| crystal | symmetry | case | theory | result |
|---|---|---|---|---|
| monoclinic CSi9Sn4 | Cm, no. 8 | - | PET-MAD-S 1.6 (machine-learned potential) | cell volume per atom 22 Å3/atom |
| orthorhombic N8Ta5Zr3 | Amm2, no. 38 | - | DFT-HSE06 | E_form -1.4 eV/atom |
| Ge2N2O | Cmc21 | +1% uniaxial strain along [010] | mBJ | m_e* 0.38 m₀ |
| CaLa3Se4 | Cmmm | - | DFT-r2SCAN | E_form -2.2 eV/atom |